Calculated properties

Compound	Space group	Theory	γ_surf [J/m^2]
Pd2ZrIn(1 1 0) slab	Fm-3m, #225	r2SCAN	1.43